Calculated properties

the reaction CH3* → CH2* + H* on Si-terminated MnP-type RhSi(011) (axes b < a < c) precovered with 8.8 CH3 per nm², 1.58 nm² cell / harmonic transition-state theory on optB88-vdW//rev-vdW-DF2 (remark: the same calculation in rev-vdW-DF2 missed its lab check on clean surfaces' barriers; the layer rearranges into a lower form than its reference; the layer has a lower arrangement that the search missed; counts from the reactant's rearranged layer; the search may have missed a lower arrangement of the layer) / log10 of the forward rate constant in s⁻¹ at 200 °C: 5.1 / log10 of the forward rate constant in s⁻¹ at 300 °C: 6.5 / log10 of the forward rate constant in s⁻¹ at 400 °C: 7.5
cubic Y2O3 [Ia-3], Hf on Y's site next to interstitial O, charge 0, spin 1/2, on the Y site with 6 O at a mean 2.28 Å, about C1 symmetry, nucleus: Hf with 7 O at 2.11 to 2.23 Å, part of the defect, 2.11 Å from the atom with the most spin / DD-PBE0 on HSE06 geometries (remark: this charge is never the stable one) / site spin magnetisation (Voronoi-cell integration): -0.015 electrons
single gas-phase pair of neutral Os and Hg atoms, b = 0 trajectory on the lowest electronic state found, as a function of relative translational energy / scalar-relativistic MP2 (remark: not checked against measurements; lacks spin-orbit coupling, which matters here; less sure, as one determinant describes the pair poorly) / classical turning point at 1 eV: 2.273 Å / classical turning point at 3 eV: 2.084 Å / classical turning point at 10 eV: 1.827 Å
SiH₂F adsorbed on Si-terminated ZrSi₂(021) (axes c < a < b) / RPBE//rev-vdW-DF2 (remark: the same calculation in rev-vdW-DF2 missed its lab check) / ΔE_f (vs. HF(g), SiH₄(g), H₂(g)): -1.56 eV
the aqueous cleavage of the Al-N bond of Al(OH)2(H2O)-NH2 (a cluster model of AlN) by acid hydrolysis with H3O⁺, 3 further explicit waters, etchant at 1 mol/L, hydrolysis / r2SCAN-D4/SMD//B3LYP-D4 (remark: this method missed its lab check; the change with temperature is unreliable; the metal has fewer neighbors than in many solids, so may react far more easily than its film; the metal may hold too few waters; ωB97M-V's barriers on metals are below measured ones) / log10 of the reaction rate per bond in 1/s from the Eyring equation at 80 °C with 1 M etchant: 7.2 / log10 of the reaction rate per bond in 1/s from the Eyring equation at 160 °C with 1 M etchant: 6.5
Pd₂Al₃ [P3̄m1], free-standing [101̄0] NW (diameter 0.64 nm), 15-atom Al₉Pd₆ repeat unit, axial transport at 300 K / RPBE on rescaled r2SCAN geometries (remark: not checked against measurements; partly reconstructed from the ideal cut) / ballistic conductance at E − E_F = -0.2 eV: 3.33 G₀ / ballistic conductance at E − E_F = -0.1 eV: 3.89 G₀ / ballistic conductance at E − E_F = +0.1 eV: 3.49 G₀ / ballistic conductance at E − E_F = +0.2 eV: 1.55 G₀
Ga₂O₃ with an amorphous structure, Ga atom (neighbours O at 1.83, 1.84, 1.88 and 1.91 Å; nearest metal Ga at 3.06 Å; 2.39 Å from the defect) at interstitial H (charge +1; as a hydroxyl; nearest metals Ga at 2.3 Å, Ga at 2.4 Å, Ga at 2.7 Å, Ga at 2.7 Å and Ga at 3.0 Å) / HSE06 ΔSCF on r2SCAN geometries (remark: not checked against measurements; a learned potential made the glass; without the cell's charged background, about 0.2 eV higher per unit of positive charge) / Ga 2p core-level shift (CLS) from the mean Ga binding energy in the pristine film: 0.58 eV
short-circuited Rh/PbTiO₃/Rh heterostructure (tetragonal P4mm film, all layers (001)-oriented), 16 cation planes thick, ending in TiO2 below and PbO above, fcc Rh strained to fit the film, abrupt single-domain model, at the bottom electrode / LDA on r2SCAN+rVV10 geometries (remark: the same calculation in r2SCAN+rVV10 missed its lab check; carriers spilled into the film in r2SCAN+rVV10, so barriers and fields reflect a pinned band edge, not the interface; includes any change in the interface's bonding) / Δφ_Bn on switching P from pointing toward the electrode to pointing away from it: 1.05 eV
gas-phase DEA channel GeCl₃(OSiH₃) + e⁻ → GeCl₃⁻ + SiH₃O / CCSD(T)//ωB97X-D3(BJ) (remark: not checked against measurements) / thermochemical threshold at 0 K: 0.68 eV
isolated Au adatom at the B-type step (triangular microfacet) on Rh(111) / transition-state theory on r2SCAN+rVV10 with PBEsol's prefactor (remark: this method missed its lab check on barriers; the slab's magnetism may be an artefact) / interlayer mass-transport rate per path, hopping mechanism, downward, at 25 °C: 56000 s⁻¹ / interlayer mass-transport rate per path, hopping mechanism, downward, at 100 °C: 1.7e+06 s⁻¹ / interlayer mass-transport rate per path, hopping mechanism, downward, at 250 °C: 7.9e+07 s⁻¹ / interlayer mass-transport rate per path, hopping mechanism, downward, at 400 °C: 6.8e+08 s⁻¹
a single Re adatom on bare GaN(10-10) / PBEsol (remark: the same calculation in r2SCAN+rVV10 missed its lab check on metal adatoms; the adatom is metastable, as it's lower once it enters or rearranges the surface) / energy change on adsorbing an isolated atom on the surface (negative if bound): -4.003 eV
aqueous reaction Si(NHSiH₃)(NH₂)₂-NHSiH₃ + H₂PO₄⁻ (Si–N scission, SiN_x cluster model), 1 M etchant, 3 more waters treated explicitly, associative channel / LC-ωPBE-D3(BJ)/SMD//B3LYP-D4 (remark: this method missed its lab check) / free energy of the third transition state (Si-N bond breaking) with respect to the isolated reactants at 25 °C: 1.1 kJ mol⁻¹ / ΔG of the product complex vs. separated reactants (25 °C): -34.8 kJ mol⁻¹
polar orthorhombic (Pca21) HfO2 with Y on 3.12% of the cation sites and F on 1.56% of the anion sites, stress-free, one quasi-random Hf31YO63F cell, single domain, axis 1 the long one and 3 along the polarization as counted from fluorite / r2SCAN+rVV10 (remark: not checked against measurements) / piezoelectric tensor element e33: -1.38 C m⁻² / piezoelectric tensor element e31: -1.53 C m⁻² / piezoelectric tensor element e32: -1.43 C m⁻² / piezoelectric tensor element e15: -0.23 C m⁻² / piezoelectric tensor element e24: 0.63 C m⁻²
the reaction (CH3)2NNH2* → N(CH3)2* + NH2* on Ru(0001) precovered with 0.6 cymene per nm², 1.59 nm² cell, cymene: p-cymene / harmonic transition-state theory on r2SCAN+rVV10//rev-vdW-DF2 (remark: the same calculation in rev-vdW-DF2 missed its lab check on clean surfaces' barriers; may be too fast, as any rise to the separated fragments isn't counted) / log10 of the forward rate constant in s⁻¹ at 200 °C: 9.2 / log10 of the forward rate constant in s⁻¹ at 300 °C: 9.9 / log10 of the forward rate constant in s⁻¹ at 400 °C: 10.4
Ta₂NiSe₇ [C2/m], relaxed using the r2SCAN functional, b the shortest axis and c the longest / PBEsol + Boltzmann transport with a constant mean free path (remark: not checked against measurements; without dispersion, so weakly bound layers or chains may lie too far apart) / transverse orbital magnetoresistance ratio averaged over three axes for field times mean free path of 100 T nm: 6.2 % / transverse orbital magnetoresistance ratio averaged over three axes for field times mean free path of 1000 T nm: 150 % / longitudinal orbital MR ratio [ρ(B) − ρ(0)]/ρ(0) at Bℓ = 100 T nm, three-axis mean: 3.1 % / longitudinal orbital MR ratio [ρ(B) − ρ(0)]/ρ(0) at Bℓ = 1000 T nm, three-axis mean: 33 %
InGaZnO4, recoiling O atom, layered, Ga/Zn-ordered structure, axes b < a < c, bonded to 1 Ga and 3 In, 182-atom cell at 0 K, kicked about 3° off [100], 62° from pointing at a bonded neighbour, on a line that passes 0.9 Å from the In atom 3.9 Å ahead, one trajectory after a recoil of 14.3 eV / HSE06 on r2SCAN geometries (remark: not checked against measurements; may be off, as a trajectory didn't conserve energy well; may depend on the k-points and the cell's size) / max. PE over trajectory frames (perfect lattice taken as zero): 11.28 eV
α-SnO [P4/nmm], N replacing O next to F replacing O (N_O–F_O), net charge 0 e / r2SCAN (remark: such values missed their lab check) / initial-state O 1s core-level binding-energy shift relative to the perfect crystal, averaged over 2 atoms 2.9 Å from the defect center: 0.01 eV / initial-state O 1s core-level binding-energy shift relative to the perfect crystal, averaged over 2 atoms 3.1 Å from the defect center: -0.01 eV / initial-state ΔBE(O 1s) vs. defect-free crystal (single atom at r = 4.0 Å from defect center): 0.04 eV / initial-state ΔBE(O 1s) vs. defect-free crystal (single atom at r = 4.2 Å from defect center): -0.08 eV / initial-state O 1s core-level binding-energy shift relative to the perfect crystal, averaged over 2 atoms 4.8 Å from the defect center: 0.13 eV / initial-state O 1s core-level binding-energy shift relative to the perfect crystal, averaged over 2 atoms 4.9 Å from the defect center: -0.11 eV
shorted MIM structure with iridium-terminated IrAl(001) plates and a (001)-oriented P4mm PbZr₀.₅Ti₀.₅O₃ insulator, 16 cation planes thick, ending in (Zr,Ti)O2 below and PbO above, ordered alloy, CsCl-type IrAl strained to fit the film, abrupt single-domain model, polarized away from the top interface / r2SCAN+rVV10 (remark: not checked against measurements; the electrode is strained by up to 5.7%; carriers spilled into the film in r2SCAN+rVV10, so barriers and fields reflect a pinned band edge, not the interface) / normal component of the electric field within the film (negative if directed against the polarisation): -4.8 MV/cm
amorphous SiO₂ with a surface OH density of 4.1 nm⁻², reaction O-H* + O-B(OEt)2* → (O)2B(OEt)* + EtOH (later ligand exchange; following O-H* + B(OEt)3 → O-B(OEt)2* + EtOH; the grafted B is bonded to one O of the surface), simulation cell of area 1.45 nm² / HSE06-D3(BJ)//r2SCAN+rVV10 with a ωB97M-V cluster correction (remark: r2SCAN+rVV10 missed its lab check on barriers; one patch of a glass that a learned potential made) / activation energy E_a: 1.10 eV / back-reaction barrier from the surface-bound products: 0.46 eV / overall barrier height including desorption, max(E_j − E_i) over all states i and later states j: 1.10 eV
gaseous Bi(OH)3, name: trihydroxobismuth / binary-encounter-Bethe (BEB) theory on G0W0 levels//ωB97X-D3(BJ) (remark: not checked against measurements) / electron-impact ionisation rate coefficient for Maxwellian electrons at kT = 2 eV: 1.8e-16 m³/s / electron-impact ionisation rate coefficient for Maxwellian electrons at kT = 3 eV: 1.7e-15 m³/s / electron-impact ionisation rate coefficient for Maxwellian electrons at kT = 5 eV: 1.2e-14 m³/s / electron-impact ionisation rate coefficient for Maxwellian electrons at kT = 10 eV: 6.7e-14 m³/s
NH₂ adsorbate on fluorinated MgO(111), σ(bridging F) = 13.1 nm⁻², molecularly adsorbed at 1.09 per nm² / RPBE-D3//r2SCAN+rVV10 (remark: not checked against measurements) / E_slab+ads − E_slab − E_ads,free: -0.13 eV
reaction 1/2 W(s) + SiH4(g) → 1/2 WSi2(s) + 2 H2(g) / RPBE//rev-vdW-DF2 (remark: not checked against measurements) / reaction energy from total electronic energies: -0.46 eV / reaction free energy at 200 °C with each gas at 1 bar: -0.96 eV / reaction free energy at 300 °C with each gas at 1 bar: -1.05 eV / reaction free energy at 400 °C with each gas at 1 bar: -1.15 eV
amorphous In2O3, In atom (bonded to 5 O; 3.81 Å from the defect) at an O vacancy (charge +2; the missing O was bonded to 4 In; nearest metals In at 2.4 Å, In at 2.4 Å, In at 2.4 Å, In at 2.5 Å and In at 3.1 Å) / HSE06 on r2SCAN geometries (remark: such values missed their lab check, which had only other elements; a learned potential made the glass) / ¹¹⁵In quadrupole coupling C_Q (eQV_zz/h): 208 MHz
AlH₃Cl + NiCl → AlH₂Cl + NiHCl reaction with all species adsorbed on Al-terminated Ni₂Al₃(101̄1) / r2SCAN+rVV10//rev-vdW-DF2 (remark: the same calculation in rev-vdW-DF2 missed its lab check) / activation energy E_a (reference: reactants adsorbed separately): 0.63 eV
breaking of the Si-Ge bond in a cluster model of SiGe, SiH₂(GeH₃)-GeH₃, by HF with H₃O⁺ participation in the aqueous phase, microsolvated by 3 additional H2O, c(preassociated etchant) = 1 mol/L, associative path / ωB97M-V/C-PCM//B3LYP-D4 (remark: this method missed its lab check; in ωB97M-V/SMD it lies below a neighboring minimum, so is no barrier from that side) / Gibbs free energy of TS3 (2 H transfers) relative to the separated reactants at 25 °C: 145.3 kJ mol⁻¹
pristine nickel (111) substrate, Cl atom (in ClMoO2; bonded to Mo) of reacted MoO2Cl2 (split into ClMoO2 (on Ni) and Cl (on Ni)), at a coverage of 1.20/nm² / PBEsol ΔSCF on r2SCAN+rVV10 geometries (remark: not checked against measurements; other products may be lower) / Cl 2p3/2 binding energy shift relative to Cl bonded to Mo in gas-phase MoO₂Cl₂ (work function of the adsorbate-free surface added): -2.78 eV
Zn₂SnO₄ (P₄₁₂₂) with 6.25% of the Sn atoms replaced by Ce (7.7×10²⁰ cm⁻³), neutral dopants on a regular lattice, r2SCAN cell of the dopant-free crystal, SOC off / LAK on r2SCAN geometries (remark: not checked against measurements) / computed mean energy of the Ce f level in the gap (above the valence band edge): 2.29 eV / computed bottom of the Ce f level in the gap (above the valence band edge): 2.29 eV / computed top of the Ce f level in the gap (above the valence band edge): 2.29 eV / filling of the Ce f level in the gap: 0.0 % / share on Ce of the Ce f level in the gap: 100 %
additional Cl atom in a-Ta₄N, one simulation cell, preferred (lowest-energy) site, with Ta at 2.47, 2.54, 2.64, 2.64, 2.70 Å / r2SCAN (remark: a most stable site has a host atom moved to another place, and a lower one may have been missed; a learned potential made the glass) / vibrational frequency ν_min of Cl (lowest of 3 modes, fixed host): 179 cm-1 / intermediate of the three vibrational eigenfrequencies of the Cl atom in a static host: 222 cm-1 / Cl vib. freq. (highest of 3, fixed host): 310 cm-1
(001) facet of monoclinic-phase HfO₂, fluorinated to 7.6 bridging F per nm², Cl atom (in Cl3Si; bonded to Si; one of 2 alike) of reacted SiCl4 (split into Cl3Si (on Hf and O) and Cl (on Hf)), at a coverage of 0.95/nm² / r2SCAN on r2SCAN+rVV10 geometries (remark: one of several forms of this termination; the surface is metastable, as it has a lower form; other products may be lower) / Cl Bader charge (ground state): -0.71 e / QTAIM charge of Cl in the presence of the core hole, including the hole's charge: 0.04 e / Bader electrons gained by the adsorbate upon core-hole creation (overestimates the charge transfer): 0.15
gaseous Zr(SiH3)(NMe2)3⁻, doublet, anion of: tris(dimethylamido)(silyl)zirconium / ωB97X-D3(BJ) / widest N–Zr–Si angle: 114 °
interstitial Ni in amorphous Ta₃N₅, averaged over the lowest-energy site in each cell / r2SCAN+rVV10 on r2SCAN geometries (remark: not checked against measurements; a learned potential made the glass) / trap level E_t − E_v (3+/2+): 0.44 eV / trap level E_t − E_v (2+/+): 1.19 eV
In-Ga-Zn oxide (amorphous, 10:1:1 metal atomic ratio), O atom (bonded to 2 In and 1 Ga; 2.85 Å from the defect) at interstitial H (charge -1; as H on metal; nearest metals In at 1.8 Å, Ga at 2.3 Å, In at 2.9 Å, In at 2.9 Å and In at 3.7 Å) / r2SCAN (remark: such values missed their lab check; a learned potential made the glass; usually not the lowest form at this charge) / C_Q (e²qQ/h) of ¹⁷O: -4.19 MHz / EFG tensor asymmetry: 0.26